DFT results

| compound | symmetry | method | total magnetic moment per atom [μB per atom] |
|---|---|---|---|
| D024 HfPt3 | P6_3/mmc | r²SCAN | 0.00 |
| Gd2YbMg2 | I4/mmm | PBE | 0.00 |
| tetragonal N2SnSr | I-42d | r²SCAN+rVV10 | 0.00 |
| LiRaSeF | R-3m | r²SCAN+rVV10 | 0.00 |